Simulation summary

Compound  Symmetry  System  Theory  Remark  Result
orthorhombic Ir2 Ti1  Cmmm  -  LDA  -  density of states within about 0.2 eV of the Fermi level 0.588 states/eV per atom
TiRhCo2  P4/mmm  -  PBEsol+DMFT  -  calculated band gap 0.00 eV
monoclinic In1 Pt2 Si2  C2/m  -  PET-OMAD-S (machine-learned potential)  -  bulk modulus 144 GPa
tetragonal Cd1 Pb4 Te5  I4/mmm  -  PET-OMat-S (machine-learned potential)  -  energy of formation -0.37 eV/atom
tetragonal Ca4 O5 Zn1  I4  +3.6% shear strain between [001] and [110]  PBEsol  -  lowest optical phonon at the zone centre (negative if imaginary) 100.4 cm⁻¹
CaPdPtGe2  I-4m2  -  BLYP  -  density of states within about 0.2 eV of the Fermi level 0.534 states/eV per atom
TiNbSi2  Pmc21  -  optB86b-vdW  doubtful: it includes the strain energy of another functional's geometry  energy of formation -0.67 eV/atom
Y2MnCo2  Immm  -  PBEsol  -  energy of formation -0.11 eV/atom